Calculated properties

r²SCAN on a learned potential's geometries predicts that a single O atom inserted into amorphous Mo<sub>36</sub>Si<sub>18</sub>N<sub>46</sub> (mean of the model structures) (remark: a learned potential made the glass) has a mean jump length a along the easiest percolation path of 1.2 angstrom.